Computed values

elementary step CH3CN* + * → CH2CN* + H* on Mo(110) by optB88-vdW//rev-vdW-DF2 (remark: not checked against measurements) -> reaction energy E_rxn, non-interacting separate adsorbates 0.26 eV